Calculated properties

[r2SCAN meta-GGA] SnHgAg2Se2S2 in C2, monoclinic: density ρ = 5.96 g/cc, formation energy ΔE_cp relative to the most competing phases = 3 meV atom⁻¹, cohesive energy per atom = 2.85 eV atom⁻¹
[r2SCAN meta-GGA] CuZnGaSe3 in Cm: density ρ = 5.44 g/cc, formation energy ΔE_cp relative to the most competing phases = 15 meV atom⁻¹, cohesive energy per atom = 3.28 eV atom⁻¹
[r2SCAN meta-GGA] In4PdCa in Cmcm, orthorhombic: density ρ = 7.11 g/cc, formation energy ΔE_cp relative to the most competing phases = 10 meV atom⁻¹, cohesive energy per atom = 3.16 eV atom⁻¹, DOS at the Fermi level = 0.32 per eV per atom
[r2SCAN meta-GGA] SnZr3C in Pm-3m, cubic: density ρ = 7.07 g/cc, formation energy ΔE_cp relative to the most competing phases = 174 meV atom⁻¹, cohesive energy per atom = 6.19 eV atom⁻¹, DOS at the Fermi level = 0.72 per eV per atom
[r2SCAN meta-GGA] Cr4GeS8 in F-43m, cubic: density ρ = 3.71 g/cc, formation energy ΔE_cp relative to the most competing phases = 18 meV atom⁻¹, cohesive energy per atom = 4.05 eV atom⁻¹
[r2SCAN meta-GGA] Pd12Sc3Pa in P4/mmm, tetragonal: density ρ = 10.56 g/cc, formation energy ΔE_cp relative to the most competing phases = 0 meV atom⁻¹, cohesive energy per atom = 5.10 eV atom⁻¹, DOS at the Fermi level = 0.25 per eV per atom
[r2SCAN meta-GGA] Sc3NiSi3 in C2/m: density ρ = 3.95 g/cc, formation energy ΔE_cp relative to the most competing phases = -1 meV atom⁻¹, cohesive energy per atom = 5.28 eV atom⁻¹, DOS at the Fermi level = 0.47 per eV per atom
[r2SCAN meta-GGA] Zn3Cu7Li2 in Fmmm, orthorhombic: density ρ = 7.52 g/cc, formation energy ΔE_cp relative to the most competing phases = 14 meV atom⁻¹, cohesive energy per atom = 2.99 eV atom⁻¹, DOS at the Fermi level = 0.27 per eV per atom